{"compound": "amorphous oxide of In and Ga in the atomic ratio 2:1", "system": "O atom (bonded to 2 In and 1 Ga; 3.82 Å from the defect) at an O vacancy holding two H (charge +2; as one H on metal and a hydroxyl; the missing O was bonded to 2 In and 2 Ga; nearest metals Ga at 1.8 Å, Ga at 1.9 Å, In at 2.7 Å, In at 3.2 Å and Ga at 3.5 Å)", "method": "HSE06 on r²SCAN geometries", "remark": "such values missed their lab check; a learned potential made the glass; includes a lasting rearrangement of the glass", "C_Q(¹⁷O) [MHz]": 3.72}
{"compound": "amorphous mixed oxide of indium, gallium and zinc in the atomic proportions 2:3:1", "system": "O atom (bonded to 2 In and 2 Ga; 3.05 Å from the defect) at an O vacancy with one H 2.9 Å away (charge -1; as H on metal; the missing O was bonded to 2 In and 2 Ga; the metals nearest to the vacant site are Zn at 0.9 Å, In at 2.2 Å, In at 2.4 Å, Ga at 2.6 Å and Zn at 3.4 Å)", "method": "HSE06 on r²SCAN geometries", "remark": "such values missed their lab check; a learned potential made the glass; metals trap two of the electrons, and in HSE06 such forms are almost never as stable as charge +1", "C_Q(¹⁷O) [MHz]": 3.29}
{"compound": "amorphous oxide of Ga and Zn in the atomic ratio 5:1", "system": "O atom (bonded to 2 Ga and 1 Zn at 1.82 to 2.09 Å), defect-free, melt-quenched sample 6", "method": "HSE06 on r²SCAN geometries", "remark": "such values missed their lab check; a learned potential made the glass", "C_Q(¹⁷O) [MHz]": 6.00}
{"compound": "amorphous mixed oxide of indium, gallium and zinc in the atomic proportions 3:2:1", "system": "O atom (bonded to 2 In and 2 Ga; 3.00 Å from the defect) at an O vacancy (charge +2; the missing O was bonded to 1 In and 2 Ga; nearest metals In at 2.2 Å, Ga at 2.4 Å, Ga at 3.2 Å, In at 3.7 Å and Ga at 3.8 Å)", "method": "LAK on r²SCAN geometries", "remark": "such values missed their lab check; a learned potential made the glass", "C_Q(¹⁷O) [MHz]": -3.46}
{"compound": "amorphous Ga-Zn oxide (Ga:Zn = 1:1)", "system": "O atom (bonded to 2 Ga and 1 Zn; 3.55 Å from the defect) at interstitial H (charge -1; as a hydroxyl; nearest metals Zn at 2.2 Å, Ga at 2.5 Å, Zn at 2.5 Å, Zn at 2.7 Å and Ga at 3.0 Å)", "method": "r2SCAN", "remark": "such values missed their lab check; a learned potential made the glass; metals trap two of the electrons", "C_Q(¹⁷O) [MHz]": 5.44, "quadrupole asymmetry parameter η": 0.41}
{"compound": "amorphous oxide of Ga and Zn in the atomic ratio 1:2", "system": "O atom (bonded to 1 Ga and 3 Zn; 1.97 Å from the defect) at an O vacancy (charge +2; the missing O was bonded to 1 Ga and 3 Zn; nearest metals Ga at 2.1 Å, Zn at 2.3 Å, Zn at 2.4 Å, Zn at 2.5 Å and Zn at 3.2 Å)", "method": "LAK on r²SCAN geometries", "remark": "such values missed their lab check; a learned potential made the glass", "C_Q(¹⁷O) [MHz]": -3.93}
{"compound": "amorphous oxide of In and Ga in the atomic ratio 1:5", "system": "O atom (bonded to 3 Ga; 3.17 Å from the defect) at interstitial H (charge +1; as a hydroxyl; nearest metals Ga at 2.3 Å, Ga at 2.6 Å, Ga at 2.8 Å, Ga at 2.8 Å and Ga at 2.8 Å)", "method": "r2SCAN", "remark": "such values missed their lab check; a learned potential made the glass", "C_Q(¹⁷O) [MHz]": 5.66, "quadrupole asymmetry parameter η": 0.02}
{"compound": "amorphous mixed oxide of indium, gallium and zinc in the atomic proportions 4:1:1", "system": "O atom (bonded to 3 In at 2.00 to 2.15 Å), defect-free, melt-quenched sample 6", "method": "HSE06 on r²SCAN geometries", "remark": "such values missed their lab check; a learned potential made the glass", "C_Q(¹⁷O) [MHz]": 5.99}